Calculated properties

## TiPd<sub>3</sub>Si<sub>3</sub> (Pnma)
DFT (r2SCAN) results
ΔH<sub>f</sub>: -0.52 eV per atom

## YBe[BO<sub>3</sub>(OH)](OH) (P2<sub>1</sub>/c)
r2SCAN+rVV10 results
bulk modulus B<sub>0</sub>: 144 GPa